* tetragonal V₂CrMo (No. 123): RPA@r²SCAN formation enthalpy -0.05 eV atom⁻¹
* Sn2ZrO4 (P42/mbc): r²SCAN+D3(BJ)-ATM low-frequency dielectric constant 16.8
* trigonal Sr₃Sc₂HfO₉ (No. 164): MACE-MPA-0 (machine-learned potential) atomic volume 14.1 Å^3/atom
* monoclinic ordered Cd₀.₈Mg₀.₂S₀.₂Te₀.₈ (No. 8): r2SCAN meta-GGA atomic volume 32.6 Å^3/atom
* cubic Ti₆NiIn (No. 200), at 1.5 GPa: DFT (PBEsol) density of states within about 0.2 eV of the Fermi energy 1.206 states/eV per atom
* tetragonal ordered ScBiTe₀.₅Se₀.₅ (No. 99), -1% biaxial strain in the (100) plane: DFT (PBEsol) density of states within about 0.2 eV of the Fermi energy 0.184 states/eV per atom, strain energy 1.202 meV per atom, ⟨σ∥⟩ (tension positive) -0.798 GPa
* orthorhombic V₅AuC₂ (No. 71): r2SCAN meta-GGA formation enthalpy -0.43 eV atom⁻¹
* Zn7Cu (Fmmm), -1.5% biaxial strain in the (010) plane: HSE06 hybrid DFT (remark: doubtful) strain energy 3.539 meV per atom
* TiAgAl3 (P3m1), at 20 GPa: DFT (PBEsol) density of states within about 0.2 eV of the Fermi energy 0.563 states/eV per atom
* monoclinic Sb₃N₅ (No. 15): HSE06 hybrid DFT atomic volume 17.2 Å^3/atom
* Re3Si (Fm-3m), on the lattice of Ti3Si: r2SCAN meta-GGA density of states within about 0.2 eV of the Fermi energy 0.835 states/eV per atom
* tetragonal TaZnAl₂ (No. 119): r2SCAN meta-GGA ρ_calc 8.059 g/cm3, average nearest-neighbor distance ⟨dNN⟩ 2.663 Å, cell parameter a 3.766 Å, lattice parameter c 8.727 Å, smallest separation between any zinc atom and another atom 2.663 Å
* tetragonal NbZn₂Ge (No. 123): PET-MAD-S 1.6 (machine-learned potential) bulk elastic modulus 122 GPa
* orthorhombic LaSnO₂Br (No. 42): r2SCAN meta-GGA atomic volume 19.9 Å^3/atom
* hexagonal MgSe₂ (No. 194): MACE-MPA-0 (machine-learned potential) (remark: doubtful: it includes the strain energy of another functional's geometry) formation enthalpy -0.33 eV atom⁻¹
* Pb3Sb2O8 (C2/m), +3% biaxial strain in the (001) plane: rev-vdW-DF2 atomic volume 16.7 Å^3/atom
* orthorhombic Ta₂Co₃NiSi₄ (No. 21): r2SCAN meta-GGA ρ_calc 9.418 g/cm3, average nearest-neighbor distance ⟨dNN⟩ 2.317 Å, cell parameter a 5.067 Å, unit-cell edge length b 9.749 Å, lattice parameter c 5.067 Å, Ta-site bond length averaged over the 16 nearest neighbours 2.903 Å
* trigonal Al₆N₂P₃As (No. 156), -1% biaxial strain in the (0001) plane: DFT-LDA atomic volume 16.6 Å^3/atom
* LiOsCl6 (R-3): WC magnetic moment per atom 0.36 μ_B/atom
* triclinic HgGaCl₄ (No. 2), +2.4% uniaxial strain along [100]: r²SCAN+D3(BJ) computed lowest direct bandgap 3.260 eV
* orthorhombic HfCoGe (No. 62): DFT-LDA density of states within about 0.4 eV of the Fermi energy 0.697 states/eV per atom
* tetragonal Pt₅PdZn₄ (No. 123): r2SCAN meta-GGA formation enthalpy -0.52 eV atom⁻¹
* tetragonal MgIn₂Te₄ (No. 97), at 4 GPa: PBEsol+D3 atomic volume 27.8 Å^3/atom
* monoclinic PbZnSSe (No. 8): HSE06 hybrid DFT computed band-gap energy 1.63 eV
* orthorhombic Co₅Ni₃ (No. 65), +2.25% uniaxial strain along [100]: WC density of states within about 0.2 eV of the Fermi energy 1.103 states/eV per atom, spin polarisation near the Fermi level -72.91 %, maximum local spin moment 1.731 μ_B
* YSeS (Cm): r2SCAN meta-GGA computed lowest direct bandgap 2.108 eV
* orthorhombic MnPt₂Al (No. 65): HSE06 hybrid DFT (remark: not the ground state) atomic volume 14.8 Å^3/atom
* cubic CsMnC₃N₃ (No. 225): SevenNet-0 (machine-learned potential) atomic volume 16.3 Å^3/atom
* NaAgO2 (Pmmm): DFT (PBEsol) (remark: doubtful: the gap is so narrow that the bands may be inverted) harmonic average of the effective mass of holes over crystal directions 1.854 m_e
* tetragonal V₃Se (No. 121), +1.5% uniaxial strain along [001]: HISS density of states within about 0.4 eV of the Fermi energy 0.442 states/eV per atom
* trigonal LaAgSeSO₈ (No. 156), -2.4% biaxial strain in the (0001) plane: HSE06 hybrid DFT computed lowest direct bandgap 5.013 eV, strain energy 6.344 meV per atom, ⟨σ∥⟩ (tension positive) -2.529 GPa
* monoclinic Fe₃Pt (No. 10): DFT-LDA formation enthalpy 0.01 eV atom⁻¹